{"compound": "the aqueous oxidation of the Si-P bond of Si(OH)3-PH2 (a cluster model of phosphorus-doped silicon) by H2O2", "system": "3 further explicit waters, etchant at 1 mol/L, multistep oxidation", "method": "ωB97M-V/SMD//B3LYP-D4", "remark": "this method missed its lab check; a lower path may exist", "Gibbs free energy barrier at 25 °C (largest rise from the reactants or any preceding minimum) [kJ/mol]": 113.8, "log10 of the Eyring rate constant per bond (s⁻¹) at 25 °C and 1 M etchant": -7.1, "common logarithm of the per-bond second-order rate constant k_2 in L mol⁻¹ s⁻¹ (Eyring theory, 25 °C, infinite dilution)": -7.1}